DFT results

At the PBEsol+DMFT level, ZrTi2Ir (Ama2) shows a largest persistent d-electron local moment in the paramagnet of 0.246 Bohr magnetons, a largest unscreened (instantaneous) d-shell local moment of 1.629 Bohr magnetons and a quasiparticle mass enhancement of 1.164.

At the PBEsol+DMFT level, the Cr4Fe (010) surface (#12) (slab thickness = 8.0 Å) shows a largest persistent d-electron local moment in the paramagnet of 1.427 Bohr magnetons, a largest unscreened (instantaneous) d-shell local moment of 2.227 Bohr magnetons and a quasiparticle mass enhancement of 2.111.

According to PBEsol+DMFT, the TiRuO4 (001) surface (#14) (slab thickness = 4.9 Å) has a largest persistent d-electron local moment in the paramagnet of 0.890 Bohr magnetons, a largest unscreened (instantaneous) d-shell local moment of 1.748 Bohr magnetons and a quasiparticle mass enhancement of 1.853.

According to PBEsol+DMFT, the BaMnP (100) surface (#129) (slab thickness = 7.5 Å) has a largest persistent d-electron local moment in the paramagnet of 2.630 Bohr magnetons and a largest unscreened (instantaneous) d-shell local moment of 2.972 Bohr magnetons.

At the PBEsol+DMFT level, the neutral H interstitial in AgCo2GaF8 (#65) (24-atom supercell) (remark: not the ground state) shows a largest persistent d-electron local moment in the paramagnet of 2.945 Bohr magnetons and a largest unscreened (instantaneous) d-shell local moment of 2.955 Bohr magnetons.

At the PBEsol+DMFT level, LaCu2O4 (#88) (remark: doubtful: the cells may differ in a second way, such as a distortion that only some of them made, so their differences needn't come from the stated change) shows a largest persistent d-electron local moment in the paramagnet of 0.311 Bohr magnetons and a largest unscreened (instantaneous) d-shell local moment of 0.864 Bohr magnetons.

According to PBEsol+DMFT, FePd5Sb (#123) has a largest persistent d-electron local moment in the paramagnet of 3.056 Bohr magnetons and a largest unscreened (instantaneous) d-shell local moment of 3.148 Bohr magnetons.

At the PBEsol+DMFT level, a neutral vacancy on the N sublattice (site 2 of 3) in WMo4N5 (#187) (40-atom supercell) shows a largest persistent d-electron local moment in the paramagnet of 0.134 Bohr magnetons and a largest unscreened (instantaneous) d-shell local moment of 1.717 Bohr magnetons.

According to PBEsol+DMFT, CuAl2-type iron digermanide has a largest persistent d-electron local moment in the paramagnet of 0.929 Bohr magnetons and a largest unscreened (instantaneous) d-shell local moment of 1.894 Bohr magnetons.

At the PBEsol+DMFT level, the ZrFe4Si2 (001) surface (#136) (slab thickness = 7.3 Å) shows a largest persistent d-electron local moment in the paramagnet of 2.052 Bohr magnetons and a largest unscreened (instantaneous) d-shell local moment of 2.477 Bohr magnetons.

At the PBEsol+DMFT level, a neutral vacancy on the Ti sublattice (6-fold site) in Ti4SnN2O (#187) (32-atom supercell) shows a largest persistent d-electron local moment in the paramagnet of 0.179 Bohr magnetons and a largest unscreened (instantaneous) d-shell local moment of 1.566 Bohr magnetons.

At the PBEsol+DMFT level, a Sn-for-As substitution in SrFe2PAs (#107) (1-in-5 replacement) shows a largest persistent d-electron local moment in the paramagnet of 0.316 Bohr magnetons and a largest unscreened (instantaneous) d-shell local moment of 1.754 Bohr magnetons.

At the PBEsol+DMFT level, the CoPdP (100) surface (#129) (slab thickness = 5.3 Å) shows a largest persistent d-electron local moment in the paramagnet of 0.238 Bohr magnetons, a largest unscreened (instantaneous) d-shell local moment of 1.420 Bohr magnetons and a quasiparticle mass enhancement of 1.337.

According to PBEsol+DMFT, the Y2NiN2 (110) surface (#139) (slab thickness = 9.7 Å) has a largest persistent d-electron local moment in the paramagnet of 0.021 Bohr magnetons and a largest unscreened (instantaneous) d-shell local moment of 0.875 Bohr magnetons.

At the PBEsol+DMFT level, La2Co4Ge3As (#99) shows a largest persistent d-electron local moment in the paramagnet of 0.482 Bohr magnetons and a largest unscreened (instantaneous) d-shell local moment of 1.455 Bohr magnetons.

At the PBEsol+DMFT level, CoPt2Cu2 (#160) shows a largest persistent d-electron local moment in the paramagnet of 1.748 Bohr magnetons and a largest unscreened (instantaneous) d-shell local moment of 1.926 Bohr magnetons.

According to PBEsol+DMFT, a Mn-for-Ir substitution in IrCo2Al3 (#123) (1-in-4 replacement) has a largest persistent d-electron local moment in the paramagnet of 1.789 Bohr magnetons and a largest unscreened (instantaneous) d-shell local moment of 2.412 Bohr magnetons.

At the PBEsol+DMFT level, Sb substituting for Ga in Heusler Co2MnGa (Fm-3m) (1 in 8) shows a largest persistent d-electron local moment in the paramagnet of 3.368 Bohr magnetons and a largest unscreened (instantaneous) d-shell local moment of 3.561 Bohr magnetons.

According to PBEsol+DMFT, Mo3VSe8 (#187) has a largest persistent d-electron local moment in the paramagnet of 0.589 Bohr magnetons and a largest unscreened (instantaneous) d-shell local moment of 1.877 Bohr magnetons.

At the PBEsol+DMFT level, RhNiCuZn (#216) shows a largest persistent d-electron local moment in the paramagnet of 0.322 Bohr magnetons, a largest unscreened (instantaneous) d-shell local moment of 1.077 Bohr magnetons and a quasiparticle mass enhancement of 1.671.

According to PBEsol+DMFT, a Ni-for-Co substitution in L12 CoPt3 (1-in-8 replacement) has a largest persistent d-electron local moment in the paramagnet of 1.664 Bohr magnetons and a largest unscreened (instantaneous) d-shell local moment of 1.930 Bohr magnetons.

At the PBEsol+DMFT level, a Ta-for-Hf substitution (site 2 of 2) in Hf2ZrVN4 (#160) (1-in-8 replacement) (remark: doubtful: the cells may differ in a second way, such as a distortion that only some of them made, so their differences needn't come from the stated change) shows a largest persistent d-electron local moment in the paramagnet of 0.664 Bohr magnetons and a largest unscreened (instantaneous) d-shell local moment of 1.851 Bohr magnetons.

According to PBEsol+DMFT, a S-for-F substitution (6-fold site) in Cs2RbTiF6 (#87) (1-in-18 replacement) has a largest persistent d-electron local moment in the paramagnet of 0.973 Bohr magnetons and a largest unscreened (instantaneous) d-shell local moment of 1.221 Bohr magnetons.

At the PBEsol+DMFT level, Ca substituting for La in LaRuCo2 (R3m) (1 in 8) shows a largest persistent d-electron local moment in the paramagnet of 0.747 Bohr magnetons and a largest unscreened (instantaneous) d-shell local moment of 1.611 Bohr magnetons.

At the PBEsol+DMFT level, a neutral Ca-on-La antisite in CaLaCo4 (F-43m) (24-atom cell) shows a largest persistent d-electron local moment in the paramagnet of 0.693 Bohr magnetons and a largest unscreened (instantaneous) d-shell local moment of 1.560 Bohr magnetons.

According to PBEsol+DMFT, a neutral In-on-Ag antisite defect in Ag2InNiF8 (#10) (24-atom supercell) has a largest persistent d-electron local moment in the paramagnet of 1.945 Bohr magnetons and a largest unscreened (instantaneous) d-shell local moment of 1.959 Bohr magnetons.

According to PBEsol+DMFT, Sr2RuZnO6 (#12) has a largest persistent d-electron local moment in the paramagnet of 1.463 Bohr magnetons and a largest unscreened (instantaneous) d-shell local moment of 2.122 Bohr magnetons.

According to PBEsol+DMFT, a neutral Ca-on-Co antisite in CaCoAsO4F (C2/c) (32-atom cell) has a largest persistent d-electron local moment in the paramagnet of 2.890 Bohr magnetons and a largest unscreened (instantaneous) d-shell local moment of 2.910 Bohr magnetons.

According to PBEsol+DMFT, LaCoB2 (#9) has a largest persistent d-electron local moment in the paramagnet of 0.177 Bohr magnetons, a largest unscreened (instantaneous) d-shell local moment of 1.475 Bohr magnetons and a quasiparticle mass enhancement of 1.260.

According to PBEsol+DMFT, a (001) film of TiIn (about 10 Å thick ({10-10} on the underlying hexagonal axes), with Au for the outermost In) has a largest persistent d-electron local moment in the paramagnet of 0.836 Bohr magnetons, a largest unscreened (instantaneous) d-shell local moment of 1.821 Bohr magnetons and a quasiparticle mass enhancement of 1.695.

At the PBEsol+DMFT level, WVS4 (#8) shows a largest persistent d-electron local moment in the paramagnet of 0.287 Bohr magnetons, a largest unscreened (instantaneous) d-shell local moment of 1.798 Bohr magnetons and a quasiparticle mass enhancement of 1.198.

At the PBEsol+DMFT level, Ir2NiO6 (P42/mnm) shows a largest persistent d-electron local moment in the paramagnet of 1.210 Bohr magnetons, a largest unscreened (instantaneous) d-shell local moment of 1.583 Bohr magnetons and a quasiparticle mass enhancement of 2.267.